{"formula": "Si(111) surface with each outermost Si atom capped by one H atom", "case": "C atom (in C2H2F3O2; bonded to 3 F and C) of reacted CF3COOH (turned into C2H2F3O2 (with H from the slab, on Si)), adsorbed at an areal density of 0.87/nm²", "xc": "r²SCAN+rVV10", "remark": "other products may be lower", "C–F bond length [Å]": 1.34, "C-C bond distance [Å]": 1.53, "height relative to the topmost heavy atom of the surface before adsorption [Å]": 3.8}